{"compound": "hydroxylated (101) face of α-cristobalite SiO2 with 4.9 OH nm⁻² present as single silanols", "system": "band of the symmetric N-C stretch of CH3 bonded to N (2 modes per cell) at the reacting site after the step O-H* + HfCp(NMe2)3 → O-Hf(C5H5)(NMe2)2* + HNMe2, 1.6 nm² surface cell", "method": "rev-vdW-DF2", "remark": "not checked against measurements; the product may have lower forms", "IIR per cell (E ⊥ surface) [km/mol]": 27}